{"compound": "face-centered cubic Pd", "method": "WC", "N(E) within ~0.2 eV of E_F [states/eV per atom]": 2.106, "avg. Fermi velocity v_F [10⁵ m/s]": 2.992}